First-principles data

PBE0-D3(BJ)//ωB97X-D3(BJ) run on electron-induced breakup of a free Te(NH2) molecule into atomic tellurium, the NH2⁺ cation and 2 outgoing electrons (remark: not checked against measurements) finished: thermochemical reaction threshold ΔE(0 K) = 13.36 eV
RPBE run on Ge_2Si≡Ge• defect near the interface of SiO2 on unstrained Si0.25Ge0.75(001), 0.5 Å into the Si0.25Ge0.75 from interface 2, total charge 0, reaction: Ge• + H2 → Ge-H + H (remark: one path at one site in one model; the released atom ends up bonded, not free; more than one step, with one saddle converged; the same calculation in HSE06 missed its lab check) finished: transition-state energy relative to the isolated neutral dangling bond and gas-phase H2 = 1.80 eV
HSE06 (partly with r2SCAN force constants) + T-matrix and Boltzmann transport run on diamond cubic Si, point defect Cr_i, q = +1, S = 5/2, without phonon–carrier scattering, n_def = 1×10²⁰ cm⁻³ (remark: the same calculation in r2SCAN missed its lab check on dopants that give free carriers; leaves out scattering by the defect's spin or reorientation) finished: lattice thermal conductivity κL at 300 K with the defect modeled as a massless force-constant perturbation = 145 W/m·K
HSE06 (partly with r2SCAN force constants) + T-matrix and Boltzmann transport run on zinc-blende InP [F-43m], As on In's site, neutral, 1e20 defects/cm³ (remark: the same calculation in r2SCAN missed its lab check; from a small supercell, whose images affect the defect strongly) finished: mean phonon scattering rate at 0.5 THz due solely to defect-induced IFC changes = 0.80 ns⁻¹, mean phonon scattering rate at 1 THz due solely to defect-induced IFC changes = 28 ns⁻¹, mean phonon scattering rate at 1.5 THz due solely to defect-induced IFC changes = 170 ns⁻¹, mean phonon scattering rate at 2 THz due solely to defect-induced IFC changes = 54 ns⁻¹, mean phonon scattering rate at 3 THz due solely to defect-induced IFC changes = 18 ns⁻¹